First-principles data

r2SCAN+rVV10 gives the etch step (*Si)GeH2F + HF(g) + H2O(g) → *SiH + GeH2F2(g) + H2O(g) (HF breaking the last Ge-Si back bond, with H2O as the proton's relay) on Si(111) with a monolayer of H (one on each outermost Si atom) (supercell cross-section 1.15 nm²) a difference in outward supercell dipole between the transition state and the starting surface (TS minus surface) of 0.04 e Å, a Hirshfeld atomic charge q(Si) of the reacting atom at the TS of 0.02 e, a Hirshfeld atomic charge q(Ge) of the reacting atom at the TS of 0.37 e, a Hirshfeld atomic charge q(F) of the reacting atom at the TS of -0.25 e, a Hirshfeld atomic charge q(O) of the reacting atom at the TS of -0.16 e and an outward dipole difference per cell, μ_final − μ_initial, between the surfaces after and before the step, with any gaseous product desorbed of 0.12 e Å.